DFT results

| formula | space group | system | measured | method | remark | result |
|---|---|---|---|---|---|---|
| CsSc3Cu2Te6 | C2/m | - | - | r2SCAN | - | unit-cell edge length a 17.94 Å; lattice parameter b 4.176 Å; c 10.37 Å |
| Ti3Te4 | C2/m | - | - | r2SCAN | - | unit-cell edge length a 14.37 Å; lattice parameter b 3.844 Å; c 7.089 Å; D_calc 6.375 g/cm^3; mean NN distance 2.752 Å; cell angle beta (conventional cell) 119.5 deg |
| α-As2Te3 | C2/m | V substituting for As (6-fold site), 1 in 12 | - | r²SCAN+rVV10 | - | unit-cell edge length a 14.59 Å; lattice parameter b 4.010 Å; c 9.978 Å; average of the 6 shortest interatomic distances from the doping site 2.777 Å; relative change in volume per atom -0.841 % |
| NiSbS | P213 | - | a = 5.9 Å (pyrite-like) | r2SCAN | - | unit-cell edge length a 5.930 Å |
| Ti2Nb | I4/mmm | - | - | r2SCAN | - | unit-cell edge length a 3.434 Å; c 8.843 Å; D_calc 6.009 g/cm^3; mean NN distance 2.816 Å; smallest interatomic separation 2.816 Å |
| Zr2CuSi4 | Cmcm | Hf-on-Zr substitution (10-fold site), 25% Hf-doped | - | r2SCAN | - | unit-cell edge length a 3.682 Å; lattice parameter b 32.91 Å; c 3.668 Å; average of the 10 shortest interatomic distances from the doping site 2.793 Å; relative change in volume per atom -0.784 % |
| CmO2 | Fm-3m | - | - | PBEsol | - | unit-cell edge length a 5.358 Å |
| Tl2ZrBr6 | C2/m | - | - | HSE06 | - | unit-cell edge length a 13.18 Å; lattice parameter b 7.594 Å; c 7.807 Å; D_calc 5.089 g/cm^3; mean NN distance 2.806 Å; cell angle beta (conventional cell) 125.1 deg |
| MnFe5Ni | I4mm | - | - | PBEsol | doubtful | unit-cell edge length a 2.426 Å; c 25.47 Å; D_calc 8.704 g/cm^3; mean NN distance 2.425 Å; average nearest-neighbor distance around Ni (CN = 12) 2.462 Å |
| Zr4NiCu | I422 | Nb substituting for Zr, 1 in 16 | - | r2SCAN | - | unit-cell edge length a 6.562 Å; c 5.137 Å; average of the 15 shortest interatomic distances from the doping site 3.136 Å; relative change in volume per atom -1.111 % |
| ZrCoGe | P4/nmm | - | - | r2SCAN | - | unit-cell edge length a 3.814 Å; c 6.427 Å; D_calc 7.913 g/cm^3; mean NN distance 2.525 Å; smallest interatomic separation 2.406 Å |
| Zr2Co2Ni | Immm | - | - | r2SCAN | - | unit-cell edge length a 3.958 Å; lattice parameter b 5.034 Å; c 7.483 Å; D_calc 7.997 g/cm^3; mean NN distance 2.422 Å; average nearest-neighbor distance around Ni (CN = 4) 2.415 Å |